DFT results

formula & space group & case & theory & remark & result \\
\hline
TcO3 & Pm-3m & - & GGA-PBE & - & Fermi-surface average of v$_{F}$ 7.365 10⁵ m/s; Voigt–Reuss–Hill shear modulus 117.0 GPa; VRH-averaged elastic modulus E 296.4 GPa; elastic stiffness coefficient c$_{11}$ 533.2 GPa; elastic stiffness coefficient c$_{12}$ 51.29 GPa; elastic stiffness coefficient c$_{44}$ 68.75 GPa \\
Sn1 Te4 Zr1 & - & freestanding sheet, strained +1% along both in-plane axes & revPBE & - & work function Φ 5.26 eV \\
Bi2 Se2 Te1 & - & freestanding sheet & HSEsol & doubtful & calculated smallest direct gap 1.820 eV \\
ordered Ta$_{0.5}$Nb$_{0.5}$P & P$\bar{6}$ & - & PET-OMAD-S (machine-learned potential) & - & bulk modulus 144 GPa \\